{"formula": "monoclinic As₂Se₃", "case": "selenium-site tin (SnSe), 4e Wyckoff site, 2 As neighbours, mean distance 2.41 Å", "xc": "HSE06 hybrid DFT", "nearest-neighbour Sn–Se distance, charge state +2 [Å]": 2.77, "off-centre displacement of the Sn atom at charge +2 [Å]": 1.70, "nearest-neighbour Sn–As distance, charge state 0 [Å]": 2.76, "off-centre displacement of the Sn atom at charge 0 [Å]": 0.68, "nearest-neighbour Sn–As distance, charge state -1 [Å]": 2.73, "off-centre displacement of the Sn atom at charge -1 [Å]": 0.23}
{"formula": "cristobalite-like GeSe₂", "sg": "I4̄2d, #122", "case": "selenium-site tin (SnSe)", "xc": "HSE06 hybrid DFT", "nearest-neighbour Sn–Se distance, charge state +2 [Å]": 2.78, "off-centre displacement of the Sn atom at charge +2 [Å]": 1.77, "nearest-neighbour Sn–Ge distance, charge state 0 [Å]": 2.74, "off-centre displacement of the Sn atom at charge 0 [Å]": 1.06, "nearest-neighbour Sn–Se distance, charge state -2 [Å]": 2.70, "off-centre displacement of the Sn atom at charge -2 [Å]": 0.94}
{"formula": "2H-WSe2", "sg": "P63/mmc", "case": "Sn on W's site", "xc": "DD-RSH-CAM", "nearest-neighbour Sn–Se distance, charge state -2 [Å]": 2.62, "off-centre displacement of the Sn atom at charge -2 [Å]": 0.05}